DFT results

formula & space group & method & formation energy [eV/atom] \\
\hline
Pb4B5P5O24 & C2, no. 5 & DFT (r2SCAN) & -2.1 \\
SnInBaH & P3m1, no. 156 & DFT (r2SCAN) & -0.6 \\
BeKBO3 & Cc, no. 9 & r2SCAN+rVV10 & -2.6 \\
Zn3Ru & Pm-3m, no. 221 & DFT (r2SCAN) & -0.2 \\
K2TlSb2 & Pnma & DFT (r2SCAN) & -0.4 \\
Zn4CsSb3 & R-3c, no. 167 & DFT (r2SCAN) & -0.2 \\
calcite-type InBO3 & R-3c & B3LYP & -2.2 \\
TaTeSe & P3m1, no. 156 & r2SCAN+rVV10 & -0.6 \\